{"compound": "hydrogenated amorphous silicon carbon nitride (SiCN:H) with 21 at.% H (model composition Si46N32C26H28)", "system": "reaction Si-N + NH3 → Si-NH2 + H-N of one molecule with one Si-N bond, at one 1.81 Å bond picked as typical, with the attacked Si bonded to 3 N and 1 C, and the leaving N to 3 Si at angles of 113° and 121° to the bond, in the product", "method": "r2SCAN+rVV10", "remark": "the glass is a bond-switching model; other bonds change too", "Bader atomic charge Q of the attacked silicon centre [e]": 3.00, "net atomic charge of the leaving N from Bader analysis [e]": -1.94, "partial charge (Bader) on the molecule's N [e]": -1.66, "transferred-H Bader charge [e]": 0.38}
{"compound": "gas-phase reaction SiMe3(OMe) → SiMe2(OMe) + Me", "method": "PBE0-D3(BJ)", "d(Si-C) to the leaving ligand in the reactant [angstrom]": 1.871, "total Wiberg-Mayer bond order to the leaving ligand": 0.85, "inverse compliance constant of the breaking bond [N/m]": 284, "Σq_Bader over the atoms of the leaving ligand, reactant state [e]": -0.71, "non-ZPE-corrected dissociation energy to fragments in their unrelaxed geometries [kJ/mol]": 428}
{"compound": "gas-phase protolysis Si(CH3)3(N(CH3)2) + CH3OH → Si(CH3)3(OCH3) + HN(CH3)2", "method": "ωB97X-D3(BJ)", "length of the newly formed Si–O bond in the first product [angstrom]": 1.66, "Mayer bond order of the first product's new silicon–oxygen bond": 1.12, "Hirshfeld charge of Si in the first product [e]": 0.43, "interatomic distance R(H-N) of the newly created bond in the second product [angstrom]": 1.01, "MBO of the newly formed H–N bond in product 2": 0.98}
{"compound": "the reaction AlH(hfac)* → AlH* + hfac* on Ir(111)", "system": "hfac: hexafluoroacetylacetonate", "method": "r2SCAN+rVV10//rev-vdW-DF2", "remark": "this method puts whole depositions too far uphill; a bond is so stretched that an adsorbate may be little more than its pieces", "reaction energy E_rxn, non-interacting separate adsorbates [eV]": 1.46}
{"compound": "cubic NbC (niobium monocarbide)", "space_group": "Fm-3m", "system": "aluminum diffusion via vacancies, on Nb's site, paired with a vacancy of Nb", "method": "RPBE on r2SCAN geometries", "remark": "not checked against measurements; the ideal crystal is unstable in this method", "vacancy–solute binding energy, positive for attraction [eV]": -0.06}
{"compound": "ligand loss from Al(CH3CH(CH2)CH3)2F* to give Al(CH3CH(CH2)CH3)F* and CH3CH(CH2)CH3* on aluminum/rhodium-terminated RhAl(110)", "method": "harmonic transition-state theory on rev-vdW-DF2", "remark": "this method missed its lab check on barriers", "log10 of the forward rate constant in s⁻¹ at 200 °C": 8.6, "log10 of the forward rate constant in s⁻¹ at 300 °C": 9.4, "log10 of the forward rate constant in s⁻¹ at 400 °C": 9.9, "log10 of the site-normalized backward rate constant in s⁻¹ at unit coverages, 300 °C": 8.2, "log10 of the reaction probability per incident gas molecule at 300 °C": 0.0}
{"compound": "substrate-free ZrO2 film with a thickness of 8 cation layers, cut parallel to the (011) plane of the polar Pca21 crystal", "system": "polar axis c, with 1 × (F⁻ added on the positive face and H⁺ added on the negative face) per 38 Å² cell", "method": "r2SCAN+rVV10", "remark": "not checked against measurements", "⟨q_Bader⟩ of cations in cation layer 1 (numbered from the surface that P points to) [e]": 2.65, "⟨q_Bader⟩ of cations in cation layer 2 (numbered from the surface that P points to) [e]": 2.66, "⟨q_Bader⟩ of cations in cation layer 3 (numbered from the surface that P points to) [e]": 2.68, "⟨q_Bader⟩ of cations in cation layer 4 (numbered from the surface that P points to) [e]": 2.67, "⟨q_Bader⟩ of cations in cation layer 5 (numbered from the surface that P points to) [e]": 2.68, "⟨q_Bader⟩ of cations in cation layer 6 (numbered from the surface that P points to) [e]": 2.68}
{"compound": "hexagonal SrAg5", "space_group": "P6/mmm", "method": "hybrid DFT (HSE06)", "remark": "not checked against measurements", "(ρ₀λ)_a, constant mean free path [×10⁻¹⁶ Ω m²]": 14.9, "ρλ along the c axis at constant λ [×10⁻¹⁶ Ω m²]": 8.34, "directionally averaged resistivity–mean free path product, constant-λ approximation [×10⁻¹⁶ Ω m²]": 11.8}
{"compound": "InH2⁺ → InH⁺ + H (gas phase)", "method": "ωB97M-V//ωB97X-D3(BJ)", "remark": "not checked against measurements", "dissociation energy at 0 K [eV]": 2.82}
{"compound": "substrate-free HfO2 film with a thickness of 2 cation layers, cut parallel to the (001) plane of the polar Pca21 crystal", "system": "polar axis c, with 2 H2O taken up on each face per 26 Å² cell, faces named by its polarization as cut", "method": "PBEsol on r2SCAN+rVV10 geometries", "remark": "the same calculation in r2SCAN+rVV10 missed its lab check; the film left that phase as it relaxed, and what it became depends on the search; rough, as the bare film leaves this phase", "adsorption energy per H2O relative to the bare film (negative if favorable) [eV]": -1.331}
{"compound": "Si–N bond cleavage in Si(NHSiH3)(NH2)2-NH2 (silicon nitride cluster model) via acid hydrolysis with aqueous H3O⁺", "system": "3 further explicit waters, etchant at 1 mol/L, associative path", "method": "ωB97M-V/SMD//B3LYP-D4", "remark": "this method missed its lab check; in ωB97M-V/SMD it lies below a neighboring minimum, so is no barrier from that side", "Gibbs energy ΔG of transition state 2 (transfer of hydrogen) relative to the infinitely separated reactants at 25 °C [kJ/mol]": -13.2, "Gibbs free energy change at 25 °C from the separated reactants to the third transition state (2 H transfers) [kJ/mol]": 1.3}
{"compound": "gas-phase reaction GeMe3(vinyl) → GeHMe3 + C2H2", "method": "PBE0-D3(BJ)", "remark": "not checked against measurements", "reaction enthalpy at 298 K [kJ/mol]": 185.6, "entropy change of the reaction at 298 K and 1 bar [J/(mol K)]": 135}
{"compound": "amorphous oxide of In and Ga in the atomic ratio 1:5", "system": "O atom (bonded to 3 Ga; 3.28 Å from the defect) at an O vacancy holding two H (charge 0; as two H on metals; the missing O was bonded to 3 Ga; nearest metals Ga at 2.0 Å, Ga at 2.0 Å, Ga at 2.5 Å, Ga at 3.2 Å and Ga at 3.6 Å)", "method": "HSE06 on r2SCAN geometries", "remark": "such values missed their lab check; a learned potential made the glass", "oxygen-17 quadrupolar coupling C_Q [MHz]": 4.47}
{"compound": "clean Ru(0001) surface", "system": "trichloro(cyclopentadienyl)hafnium adsorbed on a full inhibitor layer of bis(dimethylamino)dimethylsilane (bound by SiMe2(NMe2)2 → SiC6H17N2* + ½ H2; 1.9 per nm²), less one molecule per cell,, 1.57 nm² cell", "method": "r2SCAN+rVV10", "remark": "not checked against measurements", "ΔE_ads for the molecularly adsorbed state (negative = stable) [eV]": -2.49}
{"compound": "4H-SiC", "space_group": "P63mc", "system": "Mg on Si's site next to interstitial H, 4H polytype, charge +1, spin 1, on the quasi-cubic site of Si, about Cs symmetry, nucleus: H with 1 C at 1.09 Å, part of the defect, 4.47 Å from the atom with the most spin", "method": "r2SCAN on HSE06 geometries", "A_iso(¹H) [MHz]": -2.07, "¹H anisotropic hyperfine constant b (A∥ = a + 2b) [MHz]": 0.72, "∫(ρ↑ − ρ↓) dV over the atom's Voronoi cell [electrons]": 0.000}
{"compound": "Mo(110) with one threefold-site O atom per two top-layer Mo atoms (2×1 periodicity)", "system": "Si atom (in C6H16NSi; bonded to 2 H and N, and to O of the surface) of reacted SiH3(NiPr2) (split into C6H16NSi (on O) and H (on Mo)), coverage 0.89 per nm²", "method": "RPBE ΔSCF on r2SCAN+rVV10 geometries", "remark": "its lab check passed, but had no case like this; other products may be lower", "Si 2p3/2 core-level binding energy relative to E_F (calibrated against one experimental peak) [eV]": 101.27}